Simulation summary

[RPBE + transition-state theory with r2SCAN vibrations] W adatom on WSi2(103) (C11b, Si/W-terminated), ideal truncation of the bulk crystal (remark: the same calculation in r2SCAN missed its lab check on pure metals' adatoms; its lowest form is W on Si's site plus Si adatom; this ideal face wouldn't be stable in equilibrium; may not be converged with the cell's size): log10(δD_s / cm³ s⁻¹) at 100 °C along [010], stoichiometric crystal = -36.9, log10(δD_s / cm³ s⁻¹) at 300 °C along [010], stoichiometric crystal = -27.2, log10(δD_s / cm³ s⁻¹) at 400 °C along [010], stoichiometric crystal = -24.5